{"formula": "low-density amorphous InGaZnO4 (5.53 g/cm³)", "case": "In atom (neighbours O at 2.08, 2.13 and 2.26 Å; H at 1.69 Å; nearest metal Ga at 3.37 Å; 1.69 Å from the defect) at an O vacancy with one H 2.7 Å away (charge -1; as H on metal; the missing O was bonded to 2 In and 1 Zn; the metals nearest to the vacant site are Zn at 1.7 Å, In at 1.7 Å, In at 2.3 Å, Zn at 3.2 Å and In at 3.3 Å)", "xc": "LAK ΔSCF on r²SCAN geometries", "remark": "not checked against measurements; a learned potential made the glass; metals trap two of the electrons, and in HSE06 such forms are almost never as stable as charge +1; without the cell's charged background, about 0.2 eV higher per unit of positive charge", "In 3d core-level binding energy shift relative to the In average in the defect-free film [eV]": -0.05}